According to DFT (r2SCAN), CoZn2In (P21/c) has a total magnetic moment per atom of 0.25 Bohr magnetons per atom.

According to DFT (r2SCAN), an YCoSi2(110) slab (Cmcm) (non-spin-polarized) has a surface formation energy of 1.65 J m⁻².